First-principles data

When Co2GaNb2 (space group P4/mbm) is calculated with DFT-r2SCAN, the magnetic moment is 0.00 μB per atom.

When CuAu4Zn2Ge (space group R-3m) is calculated with DFT-r2SCAN, the nearest neighbours (Au–Zn) is 2.66 Å, the nearest neighbours (Cu–Au) is 2.71 Å and the nearest neighbours (Au–Ge) is 2.76 Å.

We ran r2SCAN+rVV10 on C10H22Cl2CuN2O8S2 (space group P-1) and found that its electron mass (at 15° from [111]) is 9.6 m_e and its electron mass (at 18° from a) is 16 m_e.

We ran r2SCAN+rVV10 shifted to the HSE06 gap on C9H22ClNO6 (space group P-1) and found that its refractive index at 589 nm (at 45° from c) is 1.59, its refractive index at 589 nm (another way at 45° from c) is 1.61 and its refractive index at 589 nm (at 40° from b) is 1.62.

When PdRh3Te6 (space group R3) is calculated with DFT-r2SCAN, the interband ε2 (3 eV) is 16 and the interband ε2 (5 eV) is 4.8.

When Br12Pb7Te (space group R-3) is calculated with r2SCAN+rVV10, the energy above hull is 63 meV/atom, the cohesive energy is 3.04 eV/atom, the density is 5.54 g/cm³ and the formation energy with spin-orbit coupling is -0.841 eV/atom.

We ran DFT-r2SCAN on O8Pa2Te (space group C2/m) and found that its electron density of states mass is 1.8 m_e, its effective density of conduction states at 300 K is 6.1e+19 per cm³, its distance to the next conduction band is 0.59 eV, its hole mass is 1.9 m_e, its hole density of states mass is 2.1 m_e and its effective density of valence states at 300 K is 7.8e+19 per cm³.

When CoMgMn3O8 (space group R-3m) is calculated with r2SCAN+U, the mean Bader charge (Co) is 1.45 e, the mean Bader charge (Mn) is 1.97 e and the mean Bader charge (O) is -1.14 e.

When C20H36I2N4NiO2 (space group P-1) is calculated with r2SCAN+rVV10, the elastic constant (C44) is 6.1 GPa, the elastic constant (C55) is 5.4 GPa, the elastic constant (C66) is 5.2 GPa, the elastic constant (C14) is -1.3 GPa, the elastic constant (C15) is 0.3 GPa and the elastic constant (C16) is -3.6 GPa.

We ran r2SCAN shifted to the HSE06 gap on HgO6PdTe (space group P-31c) and found that its onset of direct absorption at 1 per μm is 2.95 eV, its calculated onset above band gap is 0.10 eV, its onset of direct absorption at 10 per μm is 3.12 eV, its direct absorption at 589 nm is 0.00 per μm and its efficiency of an ideal solar cell 0.5 μm thick by direct absorption is 5.0 %.

When CuFeH6Li3 (space group R-3m) is calculated with r2SCAN + SOC, the valence spin splitting is 0.00 meV, the valence spin splitting coefficient α is 0.00 eV Å, the conduction spin splitting is 0.00 meV and the conduction spin splitting coefficient α is 0.00 eV Å.

When GePtSc (space group P63mc) is calculated with DFT-r2SCAN, the electrons per atom (filled shells, Sc 3d) is 1.8, the band centre from the Fermi level (filled shells, Sc 3d) is -2.35 eV, the electrons per atom (filled shells, Pt 5d) is 9.0, the band centre from the Fermi level (filled shells, Pt 5d) is -3.77 eV, the electrons per atom (filled shells, Ge 4s) is 1.4 and the band centre from the Fermi level (filled shells, Ge 4s) is -9.18 eV.

We ran DFT-r2SCAN on BaOsTeO6 (space group P312) and found that its volume is 15.6 Å³ per atom.

We ran r2SCAN+rVV10 on NaMgScCl6 (space group P-31c) and found that its electron effective mass is 17.00 electron masses.

When Cs2Pb2Si2O7 (space group P-3m1) is calculated with r2SCAN shifted to the HSE06 gap, the refractive index at long wavelengths is 1.85, the electronic permittivity is 3.42, the refractive index at 589 nm is 1.90, the birefringence at long wavelengths is 0.055, the birefringence at 589 nm is 0.068 and the Abbe number is 26.

When Ga4Y3 (space group Cmcm) is calculated with DFT-r2SCAN, the states at the Fermi level per eV per atom of its element (Y 4d) is 0.73, the states at the Fermi level per eV per atom of its element (Ga 4s) is 0.022 and the states at the Fermi level per eV per atom of its element (Ga 4p) is 0.26.

When N4Na2O8Pd (space group Pna21) is calculated with DFT-r2SCAN, the mean Bader charge (Na) is 0.91 e, the mean Bader charge (Pd) is 0.86 e, the mean Bader charge (N) is 0.49 e and the mean Bader charge (O) is -0.58 e.

We ran DFT-r2SCAN on CaO11Ta4 (space group P6322) and found that its field gradient Vzz (Ca) is 0.21 ×10²¹ V/m², its field gradient's asymmetry (Ca) is 0.00, its quadrupole coupling size (Ca) is 0.208 MHz and its highest NQR line (Ca) is 0.045 MHz.

We ran r2SCAN + SOC on PbH3SBr3 (space group Cm) and found that its valence spin splitting is 45 meV, its conduction spin splitting is 42 meV and its conduction spin splitting coefficient α is 0.36 eV Å.

When V2Mn21C6 (space group P1) is calculated with DFT-r2SCAN, the formation energy is -0.02 eV per atom.

We ran r2SCAN+U on SrBiCoRuO6 (space group Pc) and found that its electron density of states mass is 4.0 m_e, its effective density of conduction states at 300 K is 2e+20 per cm³, its distance to the next conduction band of its spin is 0.08 eV, its hole mass is 6.0 m_e, its hole density of states mass is 7.7 m_e and its effective density of valence states at 300 K is 5.3e+20 per cm³.

We ran DFT-r2SCAN on Ba3Mg9Ag2 (space group Immm) and found that its nearest neighbours (Mg–Ag) is 2.86 Å, its nearest neighbours (Mg–Mg) is 2.93 Å, its nearest neighbours (Ba–Mg) is 3.57 Å and its nearest neighbours (Ba–Ag) is 3.68 Å.

We ran r2SCAN+rVV10 shifted to the HSE06 gap on ordered W0.5Mo0.5Te0.5Se1.5 (space group P-6m2) and found that its refractive index at 589 nm (across c) is 4.49 and its refractive index at 589 nm (along c) is 3.53.

We ran r2SCAN+rVV10 on Te3Y4Zn (space group Cmmm) and found that its plasma frequency is 2.45 eV, its rms Fermi velocity is 4.48 ×10⁵ m/s, its resistivity times mean free path is 39.3 ×10⁻¹⁶ Ω m², its lowest plasma frequency is 2.19 eV, its highest plasma frequency is 2.70 eV and its resistivity times mean free path along best axis is 34.5 ×10⁻¹⁶ Ω m².